DFT results

| crystal | symmetry | case | theory | remark | formation enthalpy [eV] |
|---|---|---|---|---|---|
| Sc4PSe2S | P2/m | neutral Se vacancy (site 2 of 2), 32-atom cell, from the pure elements | PET-MAD-S 1.6 (machine-learned potential) | - | 4.03 |
| tetragonal Ba1 Bi1 P2 Pd4 | P4/mmm | neutral Pd on the P site (Pd_{P}), 32-atom cell, from the pure elements | PBEsol | doubtful | 0.75 |
| tetragonal Al2 Co1 Mn2 Ni2 Pt1 | P-4m2 | neutral Co-site vacancy (V_{Co}), 32-atom cell, from the pure elements | MACE-MPA-0 (machine-learned potential) | - | 1.22 |
| Ga7P3As4 | Imm2 | neutral As vacancy (site 1 of 4), 28-atom cell, from the pure elements | TM | doubtful: it includes the strain energy of another functional's geometry | 3.16 |
| triclinic C2 Ge6 Si5 Sn3 | P1 | neutral C-site vacancy (V_{C}) (next to 4 Si), 32-atom cell, from the pure elements | rev-vdW-DF2 | doubtful: it includes the strain energy of another functional's geometry | -0.60 |
| monoclinic Ba2 Cu1 O7 Si2 | C2/c | neutral Ba-site vacancy (V_{Ba}), 24-atom cell, from the pure elements | HSE06 | doubtful: it includes the strain energy of another functional's geometry | 10.56 |
| tetragonal Co2 In1 Sc1 | P4/mmm | neutral Sc on the In site (Sc_{In}), 32-atom cell, from the pure elements | PBEsol | - | -0.36 |
| tetragonal Nb1 Si2 Zr2 | P4/mbm | neutral H interstitial defect (H_{i}), 30-atom cell, from the pure elements | HSE06 | doubtful: it includes the strain energy of another functional's geometry | -1.00 |
| trigonal Ag3 Ba2 In6 | P31m | neutral In-site vacancy (V_{In}) (4-fold site), 33-atom cell, from the pure elements | HSE06 | doubtful: it includes the strain energy of another functional's geometry | 1.24 |
| hexagonal Ge3 Ir6 Si1 Y1 | P-6m2 | neutral Ir interstitial (Ir_{i}), 33-atom cell, from the pure elements | r2SCAN | - | 4.13 |
| trigonal ordered Ga0.25Al0.75Sb | P3m1 | neutral Sb-site vacancy (V_{Sb}) (site 1 of 4), 32-atom cell, from the pure elements | PBEsol | - | 3.17 |
| tetragonal Ag1 Sn2 | I4/mmm | neutral C interstitial defect (C_{i}), 27-atom cell, Ag-rich | LDA | doubtful: it includes the strain energy of another functional's geometry | 3.40 |